Computed values

| Formula | Symmetry | Method | Volume [Å³ per atom] |
|---|---|---|---|
| HfSi₂Zr | No. 123 | vdW-DF-C09 | 19.0 |
| O | Cmme | rVV10 | 11.9 |